Simulation summary

Calculations on the (11-20) surface of W2C (space group P-31m) (10.4 Å film) with DFT (r2SCAN) yield a surface formation energy of 3.42 J/m^2.

With DFT-PBEsol, we obtain for a $\mathrm{Cl_{O}}$ center (next to 2 Cu) in Ca2 Cu1 O3 (space group Immm) (1 in 15) a density of states within about 0.4 eV of the Fermi energy of 0.156 states/eV per atom.

With DFT (r2SCAN), we obtain for a Mo1 Ta5(110) slab (space group P4/mmm) (4.6 Å film) a surface formation energy of 2.69 J/m^2.

Calculations on a $\mathrm{V_{O}}$[0] center (next to 2 Ru) in O7 Ru1 Sr3 Ti1 (space group I4mm) (48-atom cell) with HSEsol yield a total spin magnetic moment of the cell of 8 Bohr magnetons and a highest spin moment of any atom of 1.640 Bohr magnetons.

With hybrid DFT (HSE06), we obtain for a two-dimensional (2D) nanosheet of At2 Sn1 (space group P6$_3$mc) (2 layers) an EA of 3.79 eV.

With hybrid DFT (HSE06), we obtain for Mg4SeO3 (space group Pm-3m) a ρ$_{calc}$ of 3.732 g/cc, an average nearest-neighbor distance of 2.319 Å, a unit-cell parameter a of 4.638 Å, a mean O–neighbor distance (6 nearest neighbors) of 2.319 Å and a mean Se–neighbor distance (6 nearest neighbors) of 2.319 Å.

Calculations on La4 P1 S3 (space group I4/mmm) with SevenNet-l3i5 (machine-learned potential) yield an atomic volume of 26.0 Å³/atom.

With r²SCAN+D3(BJ), we obtain for a sheet of HBiSe2O6 (space group Cmc21) (3 layers) (remark: doubtful: the cell may not be fully relaxed) a computed band gap E$_g$ of 3.15 eV.

Calculations on the (110) surface of Ti3Mo2Pt (space group P4/mmm) (4.4 Å film) with HISS yield a computed band gap E$_g$ of 0.00 eV.

With vdW-DF-C09, we obtain for a two-dimensional (2D) nanosheet of Hf1 Se1 Te3 Zr1 (space group Cm) (2 layers) a density of states within about 0.2 eV of the Fermi energy of 0.184 states/eV per atom.

With r²SCAN+D3(BJ)-ATM+SOC, we obtain for the (100) surface of Sc3SiSe2 (space group Immm) (7.6 Å film) a density of states within about 0.2 eV of the Fermi energy of 0.495 states/eV per atom.

With DFT-PBEsol, we obtain for Ag1 Li1 Sc2 Se4 (space group I$\bar{4}$) a Debye temperature from elastic wave velocities of 152.4 K.